First-principles data

hexagonal Co3 Cu3 Ni1 Zn1 (P-6m2), under 4 GPa
functional: r²SCAN
D(E) averaged from about 0.2 eV below to about 0.2 eV above EF: 0.651 states/eV per atom
near-EF spin polarization: -50.41 %
highest spin moment of any atom: 1.777 μB

monoclinic C4 Ta3 V1 (C2/m), at the lattice parameters of Ta₃NbC₄
functional: GGA-PBE
D(E) averaged from about 0.2 eV below to about 0.2 eV above EF: 0.450 states/eV per atom
near-EF spin polarization: 2.40 %
highest spin moment of any atom: 0.264 μB

cubic Ba1 Ca1 O6 Ti2 (Fm-3m)
functional: GGA-PBEsol
computed minimum direct band gap: 1.824 eV

trigonal Cd1 Pb1 Se2 (P3m1)
functional: r²SCAN
length of lattice vector a: 4.359 Å
cell parameter along the c axis: 8.199 Å
ρ_calc: 5.877 g/cm³
nearest-neighbor distance averaged over all atoms: 2.728 Å